Simulation summary

r²SCAN with HSE06 band edges gives a Mg interstitial in ordered Ga₀.₁₂₅Al₀.₈₇₅N [Cm] (chemically ordered alloy) (remark: a lower state may be missing; the carriers may be the host's own; a further charge may be stable) a highest stable charge of 2 e and a lowest stable charge of 0.00 e. r²SCAN+rVV10 predicts that Hf₀.₅Zr₀.₅O₂ in the tetragonal P42/nmc structure with Tm replacing 12.5% of the cations, charge-balanced by vacancies on 3.12% of the O sites (unstressed, disorder represented by a single Hf₁₄Zr₁₄Tm₄O₆₂ quasirandom cell) (remark: this method missed its lab check) has an energy relative to the polar Pca21 phase of -15.1 meV per formula unit. DD-PBE0 on HSE06 geometries predicts that a pair made of a H interstitial and a Ge-on-Y substitution in C-type Y₂O₃ (charge -1, spin 1/2, on the Y site with 6 O at a mean 2.28 Å, about C1 symmetry, nucleus: O with 1 Ge at 1.92 Å and 3 Y at 2.23 to 2.39 Å, 1.92 Å from the atom with the most spin) (remark: this charge is never the stable one) has an isotropic ¹⁷O hyperfine coupling a of -3.33 MHz, an axial ¹⁷O hyperfine coupling b (A∥ = a + 2b) of -7.88 MHz, a quadrupole coupling eQVzz/h of ¹⁷O of -2.28 MHz and a net spin on the atom (in its Voronoi cell) of 0.054 electrons. r²SCAN+rVV10 with HSE06 band edges predicts that a Sn-on-Se substitution in orthorhombic Sb₂Se₃ [Pnma] (4c site, 3 antimony neighbours, average distance 2.87 Å, chemical potentials fixed at the pure-element values) (remark: not checked against measurements) has a formation energy with Fermi level in mid gap of 1.31 eV and a most stable charge with Fermi level in mid gap of 0.00 e.